First-principles data

crystal	case	method	remark	result
the reaction BH3* + F* → BH2* + HF* on Ir(211) precovered with 12.8 F per nm²	1.09 nm² cell	harmonic transition-state theory on rev-vdW-DF2	this method missed its lab check on clean surfaces' barriers; the layer rearranges into a higher form than its reference, and a lower one may exist	common logarithm of the rate constant of the forward reaction in s⁻¹ per site, at 200 °C and unit coverages 1.4; common logarithm of the rate constant of the forward reaction in s⁻¹ per site, at 300 °C and unit coverages 3.5; common logarithm of the rate constant of the forward reaction in s⁻¹ per site, at 400 °C and unit coverages 5.0
monoclinic Ga2O3	Li interstitial defect adjacent to Zn on the Ga site, charge +2, spin 1, on the Ga site with 4 O at a mean 1.84 Å, about Cs symmetry, nucleus: Ga with 6 O at 1.92 to 2.06 Å, 2.02 Å from the atom with the most spin, mean of 2 alike	DD-PBE0 on HSE06 geometries	the isotropic part lacks core polarization	isotropic hyperfine parameter a(⁶⁹Ga) -28.8 MHz; dipolar hyperfine coupling T(⁶⁹Ga) (A∥ = A_iso + 2T) 0.21 MHz
H2O2* → OOH* + H* on EtCp-precovered Rh(111) (1.9 EtCp/nm²)	1.57 nm² cell	rev-vdW-DF2	this method missed its lab check on clean surfaces' barriers; a reactant or product has no intact minimum	activation energy from the adsorbed reactant 0.50 eV
YAG (Y3Al5O12)	Co on the Y site, with the pure elements as reservoirs	r2SCAN with HSE06 band edges	not checked against measurements	ΔHf (EF = E_VBM + Eg/2) 7.89 eV; preferred defect charge q with the electron chemical potential at mid-gap -1 e
amorphous In-Zn oxide (In:Zn = 1:5)	O atom (bonded to 4 Zn; 3.50 Å from the defect) at an O vacancy (charge 0; the missing O was bonded to 4 Zn; nearest metals Zn at 1.7 Å, Zn at 1.7 Å, Zn at 1.8 Å, Zn at 2.4 Å and Zn at 3.2 Å)	DFT (r2SCAN)	such values missed their lab check; a learned potential made the glass	¹⁷O QCC (C_Q) -2.12 MHz; EFG asymmetry parameter η 0.38
amorphous ternary oxide containing gallium and zinc in a mole ratio of 1 to 2	O atom (bonded to 3 Ga; 2.95 Å from the defect) at interstitial H (charge -1; as H on metal; nearest metals Zn at 1.6 Å, Zn at 1.8 Å, Ga at 3.2 Å, Ga at 3.4 Å and Zn at 3.5 Å)	DFT (r2SCAN)	not checked against measurements; a learned potential made the glass; usually not the lowest form at this charge; includes a lasting rearrangement of the glass; without the cell's charged background, about 0.2 eV higher per unit of positive charge; with the core hole its sign may differ	initial-state O 1s core-level binding energy shift relative to the O average in the defect-free film 0.27 eV; change in the atom's initial-state O 1s binding energy on introducing the defect -0.14 eV
clean monoclinic HfO2(001) slab	F atom (bonded to C, and to Hf of the surface; F-C 1.48 Å, F-surface Hf 2.35 Å) of intact adsorbed hexafluorobutadiene, coverage 0.95 per nm²	r2SCAN+rVV10	the surface is metastable, as it has a lower form; at best metastable, as a reacted form is lower; a bond of the surface opens	vertical offset Δz from the highest non-H atom of the pre-adsorption surface 0.8 Å
C-type Y2O3	N on the O site adjacent to N on the O site, charge +2, spin 1, about C2 symmetry, nucleus: N with 1 N at 1.27 Å and 3 Y at 2.36 to 2.58 Å, part of the defect and with the most spin, mean of 2 alike	hybrid DFT (HSE06)	-	isotropic part of the nitrogen-14 hyperfine tensor 10.5 MHz; ¹⁴N anisotropic hyperfine constant b (A∥ = a + 2b) -11.0 MHz; ¹⁴N nuclear quadrupole coupling constant 0.78 MHz; EFG asymmetry parameter η 0.33; atomic spin population (Voronoi partitioning) 0.859 electrons; PAW-sphere s spin population of the atom 0.017 electrons
perovskite PbTiO3	(111) film at 0% biaxial strain, space group Cm, pseudocubic axes a ≤ b ≤ c, single domain at 0 K and fixed strain	r2SCAN+rVV10 with PBEsol's Born charges and ε∞	this method missed its lab check; the cell is polar, so this may be a frozen ferroelectric's response; r2SCAN+rVV10 missed a lab check of how strain shifts anatase's soft mode	out-of-plane ΔP at 1 MV/cm (softer polarity) 20.96 μC/cm2; energy-storage density W at 1 MV/cm normal to the film in the softer sense 11.15 J/cm³
Mo diffusion along the coincidence interface of Rh(111) with N-terminated TiN(111)	matched at 16:13 surface cells, rotated by 13.9°, TiN strained by -0.4% and -0.4%	DFT (PBEsol)	the same calculation in r2SCAN missed its lab check; an idealized interface	activation enthalpy of diffusion in the [-101] direction, including any defect formation enthalpy 3.33 eV; activation enthalpy of diffusion in the [1-21] direction, including any defect formation enthalpy 3.33 eV; activation energy difference relative to bulk diffusion, along the easiest direction -0.90 eV; segregation-corrected activation energy difference, Qgb + E_seg − Q_bulk (easiest direction) -1.61 eV
H elimination from adsorbed SiH2Cl2 to adsorbed SiHCl2 on Si-terminated IrSi(011) (lattice axes b < a < c) carrying 19.1 Ir/nm²	1.57 nm² cell	optB88-vdW//rev-vdW-DF2	the same calculation in rev-vdW-DF2 missed its lab check on clean surfaces' barriers; the saddle is mainly another motion than the bond's breaking; the clean surface's value is doubtful	ETS(covered) − ETS(clean), both relative to the gas phase -0.28 eV
MIM structure with a monoclinic ZrO2(010) dielectric, TiN(001) electrodes and 5.5 × 10¹⁴ cm⁻² of excess O	O atom (bonded to 2 Zr at 1.91 to 2.05 Å with an angle of 139°; 1.6 Å from the defect's centre; 2.6 Å into the monoclinic ZrO2(010) from the electrode's outer plane) at an O vacancy (4.2 Å into the monoclinic ZrO2(010) from the electrode's outer plane) in a stack	r2SCAN ΔSCF	atoms' shifts narrowly missed their lab check; one small model of the interface; the oxide's binding energies are probably too high	O 1s XPS peak position in binding energy (EF = 0, calibrated to one measured peak) 530.63 eV
the transition state of the gas-phase ligand exchange MoHCl4 + SiH4 → MoH2Cl3 + SiH3Cl	doublet path	ωB97X-V	-	net spin population on the first reactant fragment 1.00
Zr(CH3O)(MeCp) adsorbed on Al-terminated D023-ZrAl3(110)	-	rev-vdW-DF2	this method missed its lab check	formation energy relative to Zr(s), CH4(g), H2O(g) and H2(g) 3.32 eV
gas-phase dissociative ionization e⁻ + LaH(NEtMe)2 → LaH(NEtMe)⁺ (rearranged) + NEtMe + 2 e⁻	-	B2GP-PLYP-D3(BJ)//ωB97X-D3(BJ)	not checked against measurements	thermodynamic threshold (T = 0 K) 8.54 eV
(10-14) CoCl2	reaction Co* + 2 Cl* + N2H4(g) → Co vacancy + CoCl2(N2H4)(g) at a top Co atom (originally bonded to 5 Cl), 1.49 nm² cell	rev-vdW-DF2//r2SCAN+rVV10	not checked against measurements	net reaction energy per atom removed 0.92 eV
Si vacancy with added 3 H near the interface of HfSiO4 on Si(001)	3.1 Å into the Si from interface 1, the upper (001) face of Si against HfSiO4	DFT (r2SCAN)	one site in one model; shallow levels aren't counted	stable defect charge at EF − EV = 0, with EV that of Si 1 e; charge state of lowest formation energy at the Si conduction band minimum -1 e
gaseous BMe(OEt)	name: ethoxo(methyl)boron	G0W0@ωB97X-D3(BJ)//ωB97X-D3(BJ)	not checked against measurements	BE of occupied level 1 (levels counted from the highest, degeneracies grouped) 7.5 eV; BE of occupied level 2 (levels counted from the highest, degeneracies grouped) 11.8 eV; BE of occupied level 3 (levels counted from the highest, degeneracies grouped) 12.3 eV; BE of occupied level 4 (levels counted from the highest, degeneracies grouped) 12.5 eV; BE of occupied level 5 (levels counted from the highest, degeneracies grouped) 12.8 eV; BE of occupied level 6 (levels counted from the highest, degeneracies grouped) 13.1 eV
Hf-substituted wurtzite Al0.75Sc0.25N (cation-site fraction 6.25%) with compensating cation vacancies (cation-site fraction 2.08%)	(0001) film at +1% biaxial strain, one quasi-random Al32Sc12Hf3N48 cell, uniform polarization reversal through the layered hexagonal structure	r2SCAN+rVV10	-	average anion displacement relative to the cations 0.889 Å; path-averaged effective charge of an anion -3.06 e
clean Ti(0001)	surface Ti atom (bonded to 9 Ti, and to O and Ru of the adsorbate; 0.2 Å below the adsorbate-free surface's top heavy atom; one of 2 alike) beside reacted RuO4 (split into ORu (on Ti) and 3 × O (on Ti)), coverage 0.84 per nm²	r2SCAN+rVV10	other products may be lower	min. Ti-Ti bond distance 2.70 Å; maximum bond distance r_max(Ti–Ti) 3.05 Å; bond length between surface Ti and adsorbate O 2.05 Å; bond length between surface Ti and adsorbate Ru 2.30 Å
monoclinic ZrO2	interstitial O adjacent to interstitial O, charge -2, C1 symmetry, local vibrational mode: the only one, mainly a stretch of O-O	PBEsol at r2SCAN's lattice	its lab check passed, but had no case like this	mode frequency (harmonic) 914 1/cm
loss of one H atom from adsorbed CH2N to the Al/Ru-terminated RuAl(110) surface, leaving HCN* and H*	-	rev-vdW-DF2	-	C–H distance in the transition state, breaking bond 1.34 Å; magnitude of the imaginary frequency at the transition state in the rigid-slab approximation 407 1/cm; Bader charge on the adsorbate in the transition state (net) -1.10 e; ZPE(TS) − ZPE(reactant state) -0.15 eV
niobium diffusion along the (11-21)[1-100] symmetric tilt grain boundary in hexagonal close-packed ruthenium	-	DFT (r2SCAN)	this method missed its lab check	energy difference between substitutional Nb and the most stable state of Nb there 0.00 eV; energy difference between the substitutional Nb–vacancy pair on Ru sites and the most stable state of Nb there 1.60 eV
4H-SiC(0001) fully terminated by OH on the top-layer Si atoms, one per atom	reaction O-H* + Si2Cl6 → O-Si(SiCl3)Cl2* + HCl (first ligand exchange; SiCl3 = trichlorosilyl), 0.98 nm² cell	rev-vdW-DF2//r2SCAN+rVV10	r2SCAN+rVV10 missed its lab check on barriers; on the hexagonally stacked one of this polytype's two terraces	reaction barrier with respect to the adsorbed initial state 1.62 eV; ETS relative to the separated reactants 1.15 eV; reverse barrier from the adsorbed products 1.42 eV; overall energy barrier including desorption (largest rise from any state to a subsequent one) 1.62 eV